DFT results

| Formula | Space group | Functional | r2SCAN-calculated ε_inf |
|---|---|---|---|
| KTlCl4 | I4_1/a | r2SCAN | 3.00 |
| Bi2InAlSe6 | R3m | r2SCAN | 12.14 |
| chalcopyrite AgAlSe2 | I-42d | r2SCAN | 6.13 |
| Ca2PbBr6 | P-31m | r2SCAN | 3.62 |
| CsBaScBr6 | P2_1 | r2SCAN | 3.39 |
| CaSnN2 | R-3m | r2SCAN | 6.60 |
| Cs2GeSe4 | C2/m | r2SCAN | 4.26 |
| Cs2NaBP2 | C2/m | r2SCAN | 4.44 |